Calculated properties

| crystal | space group | theory | result |
|---|---|---|---|
| MnOsF6 (manganese osmium fluoride) | No. 148 | r²SCAN | D_calc 5.57 g/cm³; energy of cohesion 4.34 eV/atom |
| Gd2UO5 (gadolinium uranium oxide) | No. 166 | r²SCAN | D_calc 9.38 g/cm³; energy relative to the most stable decomposition products 37 meV/atom; energy of cohesion 7.13 eV/atom |